Computed values

| formula | symmetry | functional | remark | calculated band-gap energy [eV] |
|---|---|---|---|---|
| MgZn7Pd4O12 | P-4m2 | HSE06 hybrid DFT | - | 1.36 |
| DySi₃O | R3̄m | HSE06 hybrid DFT | 4f levels left out | 1.12 |
| MoNbCsTe₄ | Pbcm | HSE06 hybrid DFT | - | 1.23 |
| ZnSe₂O₅ (zinc diselenite) | C2/c | r2SCAN+D4 | - | 3.53 |